A neutral Si vacancy (site 4 of 6) in SnSi3 [P1] (32-atom cell, Si-rich) was studied in LDA (remark: doubtful: it includes the strain energy of another functional's geometry), where its E_f equals 2.41 eV.
Within HSE06, a neutral Si vacancy (3-fold site) in scandium silicide (Sc3Si5) [P31m] (Sc-rich environment, 24 atoms per supercell) (remark: doubtful: it includes the strain energy of another functional's geometry) is found to have an E_f of -0.28 eV.
Within PBEsol, a neutral Pd vacancy (site 3 of 3) in lanthanum palladium gallium silicide (La2Pd4Ga3Si) [C222] (30-atom supercell, referenced to the pure elements) is found to have an E_f of 1.95 eV.
A neutral P vacancy in Y4SnPTe2 [P2/m] (32-atom cell, from the pure elements) was studied in LDA (remark: doubtful: it includes the strain energy of another functional's geometry), where its E_f equals 4.26 eV.